First-principles data

Calculations on CaZrS<sub>3</sub> (space group #148) with DFT (r2SCAN) yield a cell volume per atom of 24.0 Å³ per atom. With DFT (r2SCAN), we obtain for Hf<sub>2</sub>Co<sub>2</sub>SbAs (space group #122) a cell volume per atom of 17.2 Å³ per atom. Calculations on Ca<sub>10</sub>AgO<sub>2</sub>(PO<sub>4</sub>)<sub>6</sub> (space group #147) with DFT (r2SCAN) yield a cell volume per atom of 12.3 Å³ per atom. With DFT (r2SCAN), we obtain for La<sub>2</sub>Ti<sub>3</sub>O<sub>9</sub> (space group #140) a cell volume per atom of 12.6 Å³ per atom. Calculations on Co<sub>2</sub>ZnGe (space group #225) with DFT (r2SCAN) yield a cell volume per atom of 11.5 Å³ per atom. Calculations on Y<sub>2</sub>WN<sub>2</sub> (space group #129) with DFT (r2SCAN) yield a cell volume per atom of 15.0 Å³ per atom. Calculations on CdZnS2 (space group Pna21) with DFT (r2SCAN) yield a cell volume per atom of 22.3 Å³ per atom. Calculations on Mn<sub>2</sub>Ni<sub>3</sub>Sb<sub>4</sub> (space group #84) with DFT (r2SCAN) yield a cell volume per atom of 19.5 Å³ per atom.